Computed values

crystal	space group	case	functional	remark	result
a-In-Zn-O (cation ratio In:Zn = 1:1)	-	In atom (bonded to 4 O; to 5 O without the defect; 2.21 Å from the defect) at an O vacancy (charge +2; the missing O was bonded to 4 In; nearest metals In at 2.2 Å, In at 2.3 Å, In at 2.4 Å, In at 2.8 Å and Zn at 3.2 Å)	LAK on r2SCAN geometries	such values missed their lab check, which had only other elements; a learned potential made the glass	QCC C_Q for In-115 -283 MHz
Si	-	tellurium–selenium complex (Te_Si–Se_Si), charge +1, spin 1/2, about C3v symmetry, nucleus: Si with 3 Si at 2.33 to 2.34 Å and 1 Se at 2.41 Å, with the most spin, mean of 3 alike	r2SCAN on HSE06 geometries	probably depends on the cell's size; sensitive to the k-mesh; the isotropic part lacks core polarization	²⁹Si a_iso -29.1 MHz; axial spin-dipolar term b of the ²⁹Si A-tensor (A∥ = a_iso + 2b) -11.0 MHz
the gas-phase dissociative electron attachment e⁻ + SbMe2(NHtBu) → SbMe2 + NHtBu⁻	-	-	B2GP-PLYP-D3(BJ)//ωB97X-D3(BJ)	not checked against measurements	thermochemical threshold at 0 K 1.83 eV
grain boundary diffusion of Mn along the Σ5 (310)[001] symmetric tilt grain boundary in fcc Ir	-	-	RPBE	the same calculation in r2SCAN missed its lab check	E_segr vs the solute in its ground-state site in bulk Ir (<0 = bound) -0.10 eV
bare NiAl(110)	-	ordered monolayer of the phosphonic acid C4H11O3P (R-PO(OH)2 → RPO3* + H2, R = butyl)	optB88-vdW on rev-vdW-DF2 geometries	this kind of calculation missed its lab check; at one density or more, the molecules pull a cation off the surface, and may etch it	packing density with the lower energy per molecule (3.46 vs. 4.33) 3.46 molecules/nm²
CuAu-ordered GaAlAs2	P-4m2	Sr on Ga's site, an ordered alloy	DD-RSH-CAM	-	nearest-neighbor Sr-As distance (charge state +1) 2.91 Å; displacement of Sr from the lattice site in charge state +1 0.80 Å; nearest-neighbor Sr-As distance (charge state 0) 2.85 Å; displacement of Sr from the lattice site in charge state 0 0.65 Å; nearest-neighbor Sr-As distance (charge state -1) 2.86 Å; displacement of Sr from the lattice site in charge state -1 0.46 Å
regular Ge-Ge bond near the GeO2/Ge(001) interface (model 2)	-	0.0 Å into the Ge from interface 1, total charge +1, reaction: Ge-H-Ge → Ge-Ge + H on a nearby anion	HISS + transition-state theory with a kT/h prefactor	one path at one site in one model; not checked against measurements	lg(kf/s⁻¹), ZPE-corrected, at 125 °C -7.1; lg(kf/s⁻¹), ZPE-corrected, at 400 °C 1.3
a-Ga-Zn-O (cation ratio Ga:Zn = 5:1)	-	O atom (bonded to 2 Ga; 3.63 Å from the defect) at an O vacancy (charge 0; the missing O was bonded to 3 Ga; nearest metals Ga at 1.5 Å, Ga at 1.6 Å, Ga at 2.1 Å, Ga at 3.6 Å and Ga at 3.7 Å)	DFT-r2SCAN	not checked against measurements; a learned potential made the glass; with the core hole its sign may differ	initial-state O 1s core-level shift (CLS) from the mean O binding energy in the defect-free film -1.53 eV; initial-state O 1s core-level binding energy shift relative to the same atom in the defect-free structure -0.03 eV